Compound & Case & Theory & Remark & Lowest-energy charge state with the Fermi level at the Si$_{0.75}$Ge$_{0.25}$ valence band edge [e] & Equilibrium charge state with E$_F$ at the conduction band edge of Si$_{0.75}$Ge$_{0.25}$ [e] \\
\hline
interstitial H near the SiO$_2$/Si$_{0.75}$Ge$_{0.25}$(110) interface, with Si$_{0.75}$Ge$_{0.25}$ strained to match Si & distance to interface 1 = 1.3 Å, in a-SiO$_2$, CN(O) = 1 at q = +1, CN(Si) = 1 at q = -1 & TASK & one site in one model; shallow levels aren't counted; its rebonding leaves an atom further out short of a bond & 0.00 & -1 \\
Zn on Si's site near the interface of pseudomorphic Si0.75Ge0.25 on Si(001) & Δz = 2.0 Å into Si from interface 1, site with coordination 4 (all Si) & TASK & one site in one model; shallow levels aren't counted & -1 & -2 \\
P on Si's site near the interface of HfO2/SiO2 on Si0.75Ge0.25(001) strained to Si & 2.1 Å into the Si0.75Ge0.25 from interface 1, the upper (001) face of Si0.75Ge0.25 against SiO2 & r2SCAN meta-GGA & one site in one model; shallow levels aren't counted; includes a wider rearrangement of the stack & 1 & 0.00 \\